Relaxed structures from a DFT study of Cu substituting for Si at the coincidence interface of tetragonal MoSi2(110) with bcc Ta(110)

They can include metastable forms and reference structures, such as a clean host or a free molecule. Learned potentials proposed many of the starting structures, and made any amorphous part.

A periodic cell (CuMo36Si71Ta56), relaxed in r2SCAN with the first 32 atoms held:
164
Lattice="-4.5389 7.8367 0 -9.0132 -7.8367 0 0 0 23.0665" pbc="T T T"
Ta -7.262 -4.161 19.727
Ta -6.916 -1.426 19.727
Ta -9.531 -0.243 19.727
Ta -9.186 2.493 19.727
Ta -10.165 -5.786 19.816
Ta -9.807 -2.971 19.803
Ta -4.37 -2.616 19.803
Ta -12.435 -1.868 19.816
Ta -1.448 -0.834 19.837
Ta -4.012 0.199 19.816
Ta -12.077 0.948 19.803
Ta -6.64 1.302 19.803
Ta -3.717 3.084 19.837
Ta -6.282 4.118 19.816
Si -9.293 -4.247 22.044
Si -4.885 -1.34 22.044
Si -11.562 -0.328 22.044
Si -7.155 2.578 22.044
Si -7.066 -5.446 22.104
Si -4.842 -4.059 22.104
Mo -7.089 -2.794 22.148
Si -9.336 -1.528 22.104
Si -7.111 -0.141 22.104
Si -2.608 -0.109 22.122
Mo -9.358 1.125 22.148
Si -2.557 2.359 22.122
Si -4.878 3.809 22.122
Si -4.826 6.277 22.122
Mo -9.31 -6.772 22.207
Mo -11.579 -2.854 22.207
Mo -4.868 1.185 22.207
Mo -7.137 5.104 22.207
Si -8.211 -6.08 1.322
Mo -10.467 -4.771 1.323
Mo -5.961 -4.754 1.291
Si -8.214 -3.466 1.297
Si -10.48 -2.161 1.322
Si -5.977 -2.124 1.3
Mo -12.736 -0.853 1.323
Mo -8.23 -0.836 1.291
Mo -3.726 -0.82 1.324
Si -10.483 0.452 1.297
Si -5.981 0.489 1.321
Si -1.459 0.472 1.333
Si -8.247 1.794 1.3
Si -3.721 1.773 1.335
Mo -5.995 3.098 1.324
Si -8.25 4.407 1.322
Si -3.728 4.39 1.332
Si -5.991 5.692 1.335
Mo -9.347 -6.716 3.583
Si -7.08 -5.4 3.579
Si -9.363 -4.108 3.58
Si -4.853 -4.11 3.581
Mo -11.617 -2.797 3.582
Mo -7.101 -2.796 3.571
Si -9.348 -1.483 3.579
Si -4.841 -1.485 3.583
Si -11.633 -0.191 3.579
Si -7.123 -0.192 3.581
Si -2.607 -0.194 3.59
Mo -9.371 1.122 3.57
Mo -4.858 1.122 3.586
Si -7.11 2.433 3.584
Si -2.588 2.434 3.584
Si -4.876 3.726 3.586
Mo -7.128 5.039 3.586
Si -4.858 6.352 3.583
Si -8.235 -6.068 5.843
Mo -10.49 -4.759 5.832
Mo -5.97 -4.762 5.838
Si -10.504 -2.153 5.844
Mo -12.759 -0.842 5.835
Mo -8.246 -0.834 5.836
Mo -3.73 -0.84 5.845
Si -10.49 0.474 5.843
Si -1.461 0.473 5.846
Mo -6 3.08 5.843
Si -3.729 4.39 5.848
Si -8.221 -3.443 5.851
Si -5.99 -2.149 5.854
Si -5.983 0.469 5.861
Si -8.264 1.765 5.853
Si -3.747 1.764 5.851
Si -8.255 4.391 5.862
Si -6.02 5.683 5.852
Mo -9.351 -6.738 8.092
Si -7.101 -5.428 8.115
Si -9.352 -4.119 8.105
Mo -11.623 -2.818 8.099
Mo -7.131 -2.81 8.064
Si -9.369 -1.511 8.116
Si -11.636 -0.206 8.097
Si -7.124 -0.195 8.149
Si -2.608 -0.193 8.102
Mo -9.385 1.116 8.116
Mo -4.878 1.142 8.112
Si -7.14 2.44 8.117
Si -2.603 2.428 8.096
Si -4.874 3.722 8.107
Mo -7.143 5.042 8.121
Si -4.882 6.344 8.093
Si -4.873 -4.08 8.155
Si -4.884 -1.487 8.179
Mo -10.445 -4.815 10.288
Mo -5.984 -4.821 10.335
Mo -12.738 -0.91 10.284
Mo -8.32 -0.804 10.33
Mo -3.713 -0.727 10.32
Mo -6.043 3.13 10.319
Si -8.173 -6.204 10.424
Si -8.14 -3.435 10.372
Si -10.429 -2.299 10.436
Si -10.523 0.421 10.355
Si -1.421 0.392 10.369
Si -6.039 0.524 10.442
Si -8.288 1.813 10.38
Si -3.751 1.849 10.363
Si -3.704 4.309 10.375
Si -6.042 5.748 10.371
Si -3.897 -3.249 10.467
Cu -6.053 -2.078 10.478
Ta -8.994 -7.72 12.671
Ta -8.624 -4.908 12.667
Ta -11.276 -3.809 12.67
Ta -5.73 -3.376 12.742
Ta -8.326 -2.179 12.745
Ta -2.848 -1.76 12.693
Ta -10.902 -1.01 12.672
Ta -5.413 -0.633 12.739
Ta -7.947 0.536 12.745
Ta -2.553 1.142 12.66
Ta -10.593 1.708 12.742
Ta -5.107 2.179 12.682
Ta -7.742 3.269 12.677
Ta -4.833 5.065 12.656
Ta -10.129 -5.847 15.05
Ta -7.232 -4.187 15.08
Ta -9.814 -3.048 15.086
Ta -4.308 -2.523 15.108
Ta -12.401 -1.93 15.056
Ta -6.879 -1.387 15.101
Ta -1.414 -0.82 15.087
Ta -9.493 -0.267 15.08
Ta -3.98 0.289 15.079
Ta -12.08 0.869 15.095
Ta -6.571 1.4 15.103
Ta -9.158 2.53 15.088
Ta -3.689 3.101 15.085
Ta -6.258 4.208 15.067
Ta -9.011 -7.814 17.427
Ta -8.692 -5.011 17.382
Ta -11.281 -3.895 17.425
Ta -5.772 -3.349 17.395
Ta -8.382 -2.227 17.39
Ta -2.864 -1.678 17.433
Ta -10.962 -1.093 17.384
Ta -5.451 -0.56 17.395
Ta -8.038 0.571 17.393
Ta -2.564 1.133 17.403
Ta -10.648 1.691 17.39
Ta -5.134 2.246 17.431
Ta -7.726 3.356 17.384
Ta -4.835 5.051 17.402

A periodic cell (CuMo36Si71Ta56), relaxed in r2SCAN with the first 32 atoms held:
164
Lattice="-4.5389 7.8367 0 -9.0132 -7.8367 0 0 0 23.0665" pbc="T T T"
Ta -7.262 -4.161 19.727
Ta -6.916 -1.426 19.727
Ta -9.531 -0.243 19.727
Ta -9.186 2.493 19.727
Ta -10.165 -5.786 19.816
Ta -9.807 -2.971 19.803
Ta -4.37 -2.616 19.803
Ta -12.435 -1.868 19.816
Ta -1.448 -0.834 19.837
Ta -4.012 0.199 19.816
Ta -12.077 0.948 19.803
Ta -6.64 1.302 19.803
Ta -3.717 3.084 19.837
Ta -6.282 4.118 19.816
Si -9.293 -4.247 22.044
Si -4.885 -1.34 22.044
Si -11.562 -0.328 22.044
Si -7.155 2.578 22.044
Si -7.066 -5.446 22.104
Si -4.842 -4.059 22.104
Mo -7.089 -2.794 22.148
Si -9.336 -1.528 22.104
Si -7.111 -0.141 22.104
Si -2.608 -0.109 22.122
Mo -9.358 1.125 22.148
Si -2.557 2.359 22.122
Si -4.878 3.809 22.122
Si -4.826 6.277 22.122
Mo -9.31 -6.772 22.207
Mo -11.579 -2.854 22.207
Mo -4.868 1.185 22.207
Mo -7.137 5.104 22.207
Si -8.212 -6.081 1.322
Mo -10.467 -4.772 1.323
Mo -5.962 -4.756 1.292
Si -8.214 -3.467 1.298
Si -10.48 -2.163 1.322
Si -5.979 -2.126 1.3
Mo -12.737 -0.854 1.323
Mo -8.232 -0.838 1.292
Mo -3.728 -0.821 1.323
Si -10.483 0.451 1.298
Si -5.983 0.488 1.321
Si -1.46 0.471 1.332
Si -8.248 1.793 1.3
Si -3.722 1.772 1.333
Mo -5.997 3.097 1.324
Si -8.252 4.406 1.321
Si -3.729 4.389 1.332
Si -5.992 5.69 1.334
Mo -9.348 -6.719 3.583
Si -7.082 -5.404 3.579
Si -9.365 -4.112 3.581
Si -4.856 -4.114 3.581
Mo -11.618 -2.8 3.583
Mo -7.104 -2.8 3.574
Si -9.35 -1.486 3.583
Si -4.844 -1.488 3.584
Si -11.635 -0.194 3.579
Si -7.125 -0.196 3.58
Si -2.609 -0.195 3.585
Mo -9.373 1.119 3.574
Mo -4.861 1.117 3.584
Si -7.113 2.43 3.583
Si -2.59 2.431 3.582
Si -4.878 3.722 3.586
Mo -7.131 5.037 3.583
Si -4.859 6.349 3.581
Si -8.238 -6.073 5.846
Mo -10.489 -4.763 5.833
Mo -5.976 -4.761 5.844
Si -10.509 -2.158 5.846
Mo -12.76 -0.844 5.835
Mo -8.247 -0.844 5.847
Mo -3.731 -0.849 5.839
Si -10.492 0.47 5.845
Si -1.463 0.469 5.845
Mo -6.005 3.079 5.836
Si -3.734 4.383 5.844
Si -6.02 5.678 5.848
Si -8.223 -3.447 5.85
Si -5.997 -2.156 5.859
Si -5.99 0.465 5.855
Si -8.263 1.761 5.86
Si -3.751 1.762 5.852
Si -8.253 4.385 5.854
Mo -9.35 -6.742 8.098
Si -7.101 -5.433 8.122
Si -9.374 -4.131 8.103
Si -4.861 -4.094 8.133
Mo -11.629 -2.826 8.092
Mo -7.118 -2.817 8.131
Si -9.375 -1.52 8.11
Si -4.875 -1.469 8.131
Si -11.637 -0.211 8.098
Si -2.607 -0.198 8.1
Mo -9.395 1.123 8.123
Mo -4.865 1.131 8.06
Si -7.121 2.421 8.139
Si -2.623 2.412 8.099
Si -4.878 3.715 8.111
Mo -7.147 5.041 8.111
Si -4.881 6.337 8.091
Si -7.121 -0.171 8.191
Mo -10.486 -4.848 10.285
Mo -5.988 -4.756 10.343
Mo -12.742 -0.912 10.283
Mo -8.341 -0.885 10.33
Mo -3.729 -0.814 10.307
Mo -6.048 3.189 10.329
Si -8.187 -6.216 10.431
Si -8.25 -3.497 10.369
Si -10.472 -2.312 10.419
Si -6.049 -1.995 10.406
Si -10.521 0.432 10.364
Si -1.447 0.376 10.373
Si -8.243 1.76 10.372
Si -3.854 1.765 10.372
Si -3.71 4.269 10.386
Si -8.34 4.52 10.44
Si -6.02 5.746 10.36
Cu -6.078 0.56 10.507
Ta -8.996 -7.722 12.667
Ta -8.62 -4.919 12.671
Ta -11.252 -3.796 12.674
Ta -5.694 -3.36 12.739
Ta -8.298 -2.195 12.738
Ta -2.829 -1.743 12.69
Ta -10.879 -1.001 12.665
Ta -5.418 -0.62 12.737
Ta -7.966 0.533 12.735
Ta -2.558 1.155 12.655
Ta -10.583 1.721 12.74
Ta -5.099 2.213 12.716
Ta -7.723 3.264 12.68
Ta -4.812 5.072 12.663
Ta -10.126 -5.845 15.052
Ta -7.218 -4.183 15.079
Ta -9.801 -3.046 15.091
Ta -4.298 -2.515 15.1
Ta -12.388 -1.924 15.055
Ta -6.872 -1.382 15.099
Ta -1.408 -0.816 15.092
Ta -9.488 -0.265 15.081
Ta -3.969 0.297 15.079
Ta -12.075 0.873 15.088
Ta -6.568 1.399 15.09
Ta -9.15 2.531 15.092
Ta -3.682 3.108 15.086
Ta -6.251 4.21 15.073
Ta -9.007 -7.812 17.426
Ta -8.688 -5.008 17.383
Ta -11.278 -3.893 17.427
Ta -5.764 -3.346 17.394
Ta -8.375 -2.223 17.389
Ta -2.863 -1.678 17.431
Ta -10.958 -1.091 17.384
Ta -5.449 -0.558 17.396
Ta -8.035 0.573 17.392
Ta -2.561 1.134 17.403
Ta -10.648 1.693 17.389
Ta -5.132 2.246 17.429
Ta -7.721 3.357 17.387
Ta -4.832 5.054 17.407

A periodic cell (CuMo36Si71Ta56), relaxed in r2SCAN with the first 32 atoms held:
164
Lattice="-4.5389 7.8367 0 -9.0132 -7.8367 0 0 0 23.0665" pbc="T T T"
Ta -7.262 -4.161 19.727
Ta -6.916 -1.426 19.727
Ta -9.531 -0.243 19.727
Ta -9.186 2.493 19.727
Ta -10.165 -5.786 19.816
Ta -9.807 -2.971 19.803
Ta -4.37 -2.616 19.803
Ta -12.435 -1.868 19.816
Ta -1.448 -0.834 19.837
Ta -4.012 0.199 19.816
Ta -12.077 0.948 19.803
Ta -6.64 1.302 19.803
Ta -3.717 3.084 19.837
Ta -6.282 4.118 19.816
Si -9.293 -4.247 22.044
Si -4.885 -1.34 22.044
Si -11.562 -0.328 22.044
Si -7.155 2.578 22.044
Si -7.066 -5.446 22.104
Si -4.842 -4.059 22.104
Mo -7.089 -2.794 22.148
Si -9.336 -1.528 22.104
Si -7.111 -0.141 22.104
Si -2.608 -0.109 22.122
Mo -9.358 1.125 22.148
Si -2.557 2.359 22.122
Si -4.878 3.809 22.122
Si -4.826 6.277 22.122
Mo -9.31 -6.772 22.207
Mo -11.579 -2.854 22.207
Mo -4.868 1.185 22.207
Mo -7.137 5.104 22.207
Si -8.204 -6.076 1.32
Mo -10.46 -4.768 1.324
Mo -5.954 -4.75 1.292
Si -8.207 -3.463 1.298
Si -10.473 -2.158 1.32
Si -5.971 -2.12 1.298
Mo -12.729 -0.849 1.324
Mo -8.223 -0.832 1.292
Mo -3.719 -0.816 1.325
Si -10.476 0.456 1.298
Si -5.974 0.493 1.321
Si -1.452 0.476 1.333
Si -8.24 1.798 1.298
Si -3.714 1.777 1.333
Mo -5.988 3.102 1.325
Si -8.243 4.412 1.322
Si -3.721 4.394 1.333
Si -5.983 5.696 1.334
Mo -9.334 -6.708 3.583
Si -7.067 -5.395 3.578
Si -9.351 -4.103 3.579
Si -4.841 -4.103 3.579
Mo -11.602 -2.791 3.582
Mo -7.088 -2.789 3.573
Si -9.336 -1.476 3.577
Si -4.826 -1.477 3.586
Si -11.621 -0.184 3.582
Si -7.111 -0.185 3.578
Si -2.592 -0.185 3.586
Mo -9.358 1.128 3.573
Mo -4.846 1.129 3.586
Si -7.097 2.441 3.581
Si -2.574 2.441 3.584
Si -4.861 3.734 3.585
Mo -7.115 5.047 3.587
Si -4.843 6.359 3.586
Si -8.215 -6.061 5.849
Mo -10.471 -4.744 5.834
Mo -5.951 -4.747 5.841
Si -8.202 -3.435 5.843
Si -10.485 -2.141 5.846
Si -5.976 -2.144 5.848
Mo -12.733 -0.834 5.833
Mo -8.224 -0.829 5.844
Mo -3.71 -0.83 5.845
Si -10.472 0.485 5.847
Si -5.961 0.483 5.849
Si -8.246 1.776 5.848
Mo -5.981 3.092 5.84
Si -1.445 0.48 5.852
Si -3.725 1.776 5.854
Si -8.231 4.404 5.851
Si -3.708 4.404 5.851
Si -5.993 5.699 5.86
Mo -9.305 -6.711 8.048
Si -7.078 -5.426 8.126
Si -9.341 -4.112 8.098
Si -4.843 -4.075 8.125
Mo -11.591 -2.804 8.1
Mo -7.093 -2.789 8.122
Si -9.341 -1.498 8.123
Si -4.841 -1.46 8.107
Si -11.609 -0.192 8.107
Si -7.106 -0.158 8.126
Mo -9.354 1.132 8.129
Mo -4.866 1.154 8.101
Si -2.574 2.425 8.108
Si -7.109 2.457 8.107
Si -4.846 3.743 8.098
Mo -7.119 5.062 8.116
Si -4.851 6.378 8.134
Si -2.566 -0.166 8.166
Mo -10.443 -4.782 10.296
Mo -5.968 -4.757 10.334
Mo -12.635 -0.941 10.32
Mo -8.224 -0.827 10.337
Mo -3.826 -0.78 10.312
Mo -6.008 3.175 10.298
Si -8.244 -6.25 10.435
Si -8.201 -3.498 10.372
Si -10.405 -2.284 10.444
Si -6 -2.109 10.376
Si -10.471 0.439 10.375
Cu -1.45 0.411 10.398
Si -6.035 0.644 10.447
Si -8.253 1.827 10.386
Si -3.686 1.81 10.358
Si -3.692 4.298 10.362
Si -8.296 4.539 10.438
Si -6.003 5.876 10.372
Ta -9.04 -7.764 12.678
Ta -8.69 -4.945 12.679
Ta -11.309 -3.816 12.684
Ta -2.879 -1.759 12.656
Ta -10.945 -1.013 12.696
Ta -5.528 -0.664 12.682
Ta -2.597 1.128 12.706
Ta -10.689 1.711 12.747
Ta -5.156 2.149 12.668
Ta -7.788 3.261 12.684
Ta -4.856 5.033 12.652
Ta -5.799 -3.395 12.752
Ta -8.4 -2.211 12.751
Ta -8.072 0.531 12.757
Ta -7.27 -4.199 15.09
Ta -9.847 -3.061 15.1
Ta -4.344 -2.531 15.09
Ta -6.924 -1.397 15.087
Ta -1.456 -0.837 15.073
Ta -9.538 -0.278 15.096
Ta -4.027 0.276 15.06
Ta -12.122 0.849 15.087
Ta -6.616 1.392 15.092
Ta -1.157 1.972 15.069
Ta -9.2 2.522 15.089
Ta -3.726 3.08 15.082
Ta -6.295 4.193 15.059
Ta -3.425 5.886 15.067
Ta -8.712 -5.023 17.387
Ta -5.786 -3.354 17.391
Ta -8.399 -2.237 17.393
Ta -2.884 -1.685 17.425
Ta -10.981 -1.103 17.393
Ta -5.474 -0.569 17.385
Ta -0.019 0.011 17.425
Ta -8.057 0.563 17.393
Ta -2.588 1.124 17.406
Ta -10.67 1.682 17.393
Ta -5.158 2.234 17.429
Ta -7.746 3.349 17.387
Ta -2.287 3.932 17.43
Ta -4.857 5.041 17.399

A periodic cell (CuMo36Si71Ta56), relaxed in r2SCAN with the first 32 atoms held:
164
Lattice="-4.5389 7.8367 0 -9.0132 -7.8367 0 0 0 23.0665" pbc="T T T"
Ta -7.262 -4.161 19.727
Ta -6.916 -1.426 19.727
Ta -9.531 -0.243 19.727
Ta -9.186 2.493 19.727
Ta -10.165 -5.786 19.816
Ta -9.807 -2.971 19.803
Ta -4.37 -2.616 19.803
Ta -12.435 -1.868 19.816
Ta -1.448 -0.834 19.837
Ta -4.012 0.199 19.816
Ta -12.077 0.948 19.803
Ta -6.64 1.302 19.803
Ta -3.717 3.084 19.837
Ta -6.282 4.118 19.816
Si -9.293 -4.247 22.044
Si -4.885 -1.34 22.044
Si -11.562 -0.328 22.044
Si -7.155 2.578 22.044
Si -7.066 -5.446 22.104
Si -4.842 -4.059 22.104
Mo -7.089 -2.794 22.148
Si -9.336 -1.528 22.104
Si -7.111 -0.141 22.104
Si -2.608 -0.109 22.122
Mo -9.358 1.125 22.148
Si -2.557 2.359 22.122
Si -4.878 3.809 22.122
Si -4.826 6.277 22.122
Mo -9.31 -6.772 22.207
Mo -11.579 -2.854 22.207
Mo -4.868 1.185 22.207
Mo -7.137 5.104 22.207
Si -8.202 -6.077 1.323
Mo -10.459 -4.768 1.319
Mo -5.954 -4.753 1.289
Si -8.204 -3.463 1.307
Si -10.471 -2.159 1.323
Si -5.971 -2.123 1.303
Mo -12.729 -0.851 1.319
Mo -8.223 -0.835 1.289
Mo -3.718 -0.82 1.32
Si -10.475 0.454 1.301
Si -5.975 0.488 1.326
Si -1.452 0.474 1.335
Si -8.239 1.795 1.302
Si -3.713 1.773 1.337
Mo -5.987 3.099 1.319
Si -8.244 4.407 1.326
Si -3.721 4.392 1.335
Si -5.983 5.692 1.336
Mo -9.33 -6.712 3.578
Si -7.065 -5.398 3.581
Si -9.349 -4.106 3.582
Si -4.839 -4.106 3.59
Mo -11.602 -2.794 3.581
Mo -7.089 -2.795 3.575
Si -9.333 -1.48 3.582
Si -4.832 -1.487 3.589
Si -11.618 -0.187 3.581
Si -7.106 -0.191 3.592
Si -2.589 -0.189 3.588
Mo -9.357 1.123 3.57
Mo -4.846 1.127 3.579
Si -7.097 2.433 3.588
Si -2.574 2.435 3.584
Si -4.861 3.727 3.586
Mo -7.111 5.036 3.579
Si -4.843 6.355 3.584
Si -8.219 -6.066 5.846
Mo -10.47 -4.754 5.833
Mo -5.957 -4.763 5.841
Si -8.2 -3.441 5.845
Si -10.483 -2.148 5.849
Mo -12.734 -0.835 5.836
Mo -8.228 -0.833 5.843
Mo -3.685 -0.825 5.787
Si -10.469 0.478 5.848
Mo -5.977 3.081 5.836
Si -3.707 4.396 5.846
Si -5.996 5.688 5.849
Si -5.954 -2.14 5.938
Si -5.944 0.455 5.878
Si -1.447 0.473 5.854
Si -8.242 1.769 5.855
Si -3.724 1.766 5.852
Si -8.238 4.412 5.875
Mo -9.337 -6.738 8.105
Si -7.074 -5.434 8.118
Si -9.349 -4.124 8.103
Si -4.855 -4.003 8.125
Mo -11.597 -2.803 8.108
Mo -7.161 -2.842 8.137
Si -9.346 -1.499 8.124
Cu -4.885 -1.492 8.104
Si -11.611 -0.201 8.101
Si -7.045 -0.221 8.132
Si -2.659 -0.235 8.093
Mo -9.361 1.117 8.133
Mo -4.854 1.201 8.124
Si -7.116 2.436 8.103
Si -2.586 2.426 8.095
Si -4.839 3.738 8.091
Mo -7.064 5.012 8.117
Si -4.868 6.357 8.092
Mo -10.442 -4.815 10.3
Mo -5.955 -4.764 10.336
Si -5.955 -2.077 10.264
Mo -12.713 -0.893 10.294
Mo -6.01 3.158 10.304
Si -8.157 -6.2 10.435
Si -8.192 -3.479 10.396
Si -10.426 -2.284 10.442
Mo -8.233 -0.836 10.351
Mo -3.725 -0.734 10.362
Si -10.47 0.435 10.379
Si -1.423 0.404 10.354
Si -6.023 0.614 10.411
Si -8.248 1.818 10.366
Si -3.744 1.875 10.368
Si -3.693 4.33 10.364
Si -8.296 4.553 10.415
Si -6.016 5.778 10.364
Ta -9.029 -7.733 12.674
Ta -8.677 -4.92 12.682
Ta -11.307 -3.816 12.677
Ta -5.796 -3.362 12.714
Ta -2.884 -1.765 12.681
Ta -10.951 -1.002 12.687
Ta -5.522 -0.653 12.671
Ta -8.062 0.543 12.749
Ta -2.58 1.123 12.653
Ta -5.152 2.145 12.673
Ta -7.785 3.265 12.669
Ta -4.856 5.046 12.653
Ta -8.41 -2.192 12.764
Ta -10.667 1.729 12.756
Ta -7.263 -4.182 15.084
Ta -9.849 -3.053 15.1
Ta -4.345 -2.523 15.09
Ta -6.922 -1.387 15.086
Ta -1.45 -0.829 15.082
Ta -9.535 -0.265 15.093
Ta -4.02 0.278 15.06
Ta -12.114 0.868 15.101
Ta -6.61 1.395 15.095
Ta -1.153 1.978 15.058
Ta -9.19 2.534 15.086
Ta -3.723 3.086 15.082
Ta -6.294 4.2 15.055
Ta -3.423 5.895 15.059
Ta -8.71 -5.016 17.385
Ta -5.785 -3.35 17.389
Ta -8.397 -2.231 17.392
Ta -2.883 -1.68 17.427
Ta -10.98 -1.097 17.387
Ta -5.471 -0.566 17.386
Ta -0.016 0.018 17.428
Ta -8.054 0.568 17.394
Ta -2.584 1.128 17.402
Ta -10.666 1.689 17.391
Ta -5.153 2.237 17.428
Ta -7.741 3.353 17.383
Ta -2.287 3.935 17.426
Ta -4.855 5.045 17.398

A periodic cell (CuMo36Si71Ta56), relaxed in r2SCAN with the first 32 atoms held:
164
Lattice="-4.5389 7.8367 0 -9.0132 -7.8367 0 0 0 23.0665" pbc="T T T"
Ta -7.262 -4.161 19.727
Ta -6.916 -1.426 19.727
Ta -9.531 -0.243 19.727
Ta -9.186 2.493 19.727
Ta -10.165 -5.786 19.816
Ta -9.807 -2.971 19.803
Ta -4.37 -2.616 19.803
Ta -12.435 -1.868 19.816
Ta -1.448 -0.834 19.837
Ta -4.012 0.199 19.816
Ta -12.077 0.948 19.803
Ta -6.64 1.302 19.803
Ta -3.717 3.084 19.837
Ta -6.282 4.118 19.816
Si -9.293 -4.247 22.044
Si -4.885 -1.34 22.044
Si -11.562 -0.328 22.044
Si -7.155 2.578 22.044
Si -7.066 -5.446 22.104
Si -4.842 -4.059 22.104
Mo -7.089 -2.794 22.148
Si -9.336 -1.528 22.104
Si -7.111 -0.141 22.104
Si -2.608 -0.109 22.122
Mo -9.358 1.125 22.148
Si -2.557 2.359 22.122
Si -4.878 3.809 22.122
Si -4.826 6.277 22.122
Mo -9.31 -6.772 22.207
Mo -11.579 -2.854 22.207
Mo -4.868 1.185 22.207
Mo -7.137 5.104 22.207
Si -8.205 -6.076 1.325
Mo -10.461 -4.768 1.321
Mo -5.955 -4.753 1.288
Si -8.209 -3.464 1.3
Si -10.474 -2.159 1.324
Si -5.971 -2.122 1.3
Mo -12.73 -0.85 1.319
Mo -8.224 -0.834 1.288
Mo -3.719 -0.818 1.321
Si -10.477 0.454 1.299
Si -5.973 0.492 1.33
Si -1.454 0.475 1.338
Si -8.24 1.796 1.299
Si -3.713 1.776 1.338
Mo -5.988 3.1 1.321
Si -8.244 4.409 1.323
Si -3.723 4.393 1.338
Si -5.982 5.695 1.337
Mo -9.332 -6.715 3.579
Si -7.07 -5.397 3.58
Si -9.35 -4.104 3.587
Si -4.842 -4.106 3.58
Mo -11.606 -2.788 3.579
Mo -7.088 -2.792 3.568
Si -9.339 -1.48 3.579
Si -4.827 -1.48 3.582
Si -11.622 -0.186 3.583
Si -7.111 -0.189 3.58
Si -2.591 -0.184 3.596
Mo -9.36 1.126 3.57
Mo -4.846 1.124 3.586
Si -7.096 2.438 3.583
Si -2.58 2.437 3.593
Si -4.858 3.73 3.595
Mo -7.116 5.044 3.581
Si -4.845 6.357 3.591
Mo -5.953 -4.752 5.842
Mo -10.448 -4.737 5.789
Si -5.981 -2.149 5.846
Mo -12.738 -0.833 5.835
Mo -8.227 -0.835 5.839
Mo -3.713 -0.841 5.839
Si -10.473 0.48 5.846
Si -5.963 0.478 5.844
Si -8.246 1.769 5.847
Mo -5.989 3.086 5.834
Si -8.232 4.397 5.847
Si -8.219 -6.061 5.854
Si -8.212 -3.443 5.855
Si -10.487 -2.146 5.851
Si -1.445 0.502 5.874
Si -3.708 1.786 5.939
Si -3.696 4.382 5.875
Si -5.993 5.689 5.854
Mo -9.268 -6.762 8.121
Si -7.082 -5.42 8.123
Si -9.42 -4.162 8.104
Si -4.84 -4.085 8.119
Mo -7.1 -2.805 8.128
Mo -11.607 -2.737 8.119
Si -9.344 -1.518 8.121
Si -4.842 -1.483 8.101
Si -11.6 -0.193 8.1
Si -7.121 -0.17 8.119
Si -2.595 -0.109 8.095
Mo -9.36 1.129 8.13
Mo -4.928 1.094 8.117
Cu -2.618 2.392 8.104
Si -7.114 2.455 8.099
Si -4.784 3.668 8.102
Mo -7.128 5.057 8.11
Si -4.868 6.348 8.095
Mo -5.953 -4.753 10.342
Mo -12.704 -0.909 10.304
Mo -8.226 -0.839 10.344
Mo -3.745 -0.778 10.296
Si -1.425 0.41 10.339
Si -3.72 1.847 10.277
Mo -6.02 3.152 10.298
Si -8.14 -6.216 10.442
Mo -10.405 -4.816 10.363
Si -8.199 -3.489 10.364
Si -10.423 -2.284 10.425
Si -5.984 -2.104 10.377
Si -10.465 0.427 10.374
Si -6.022 0.615 10.441
Si -8.252 1.816 10.374
Si -3.678 4.296 10.353
Si -8.296 4.533 10.432
Si -6.013 5.771 10.357
Ta -2.593 1.117 12.635
Ta -4.85 5.047 12.644
Ta -9.042 -7.735 12.67
Ta -8.661 -4.929 12.684
Ta -11.296 -3.824 12.677
Ta -2.877 -1.769 12.671
Ta -10.943 -1.015 12.679
Ta -5.504 -0.66 12.681
Ta -5.13 2.157 12.653
Ta -7.768 3.257 12.681
Ta -5.781 -3.39 12.755
Ta -8.393 -2.204 12.751
Ta -8.046 0.53 12.753
Ta -10.651 1.71 12.754
Ta -7.257 -4.195 15.092
Ta -9.838 -3.06 15.095
Ta -4.332 -2.531 15.096
Ta -6.914 -1.395 15.091
Ta -1.449 -0.836 15.079
Ta -9.529 -0.276 15.088
Ta -4.015 0.274 15.054
Ta -12.112 0.857 15.094
Ta -6.597 1.39 15.091
Ta -1.147 1.972 15.058
Ta -9.181 2.521 15.09
Ta -3.715 3.081 15.081
Ta -6.28 4.194 15.056
Ta -3.419 5.889 15.055
Ta -8.706 -5.019 17.387
Ta -5.781 -3.355 17.392
Ta -8.394 -2.234 17.392
Ta -2.88 -1.685 17.426
Ta -10.978 -1.101 17.384
Ta -5.468 -0.569 17.385
Ta -0.015 0.014 17.427
Ta -8.05 0.564 17.391
Ta -2.581 1.123 17.4
Ta -10.663 1.683 17.392
Ta -5.148 2.234 17.425
Ta -7.737 3.349 17.385
Ta -2.282 3.932 17.427
Ta -4.85 5.042 17.399
